First-principles data

| Compound | Case | Theory | Remark | Shortest bond length N-Ti [Å] | Longest bond length N-Ti [Å] | Bond length N-Ru (to the adsorbate) [Å] |
|---|---|---|---|---|---|---|
| bare TiN(100) | surface N atom (bonded to 5 Ti, and to Ru of the adsorbate; 0.1 Å below the adsorbate-free surface's top heavy atom) beside intact adsorbed (benzene)(1,3-cyclohexadiene)ruthenium, coverage 0.86 per nm² | r²SCAN+rVV10 | partly dissociated, with a bond stretched by over 18% | 2.05 | 2.15 | 2.07 |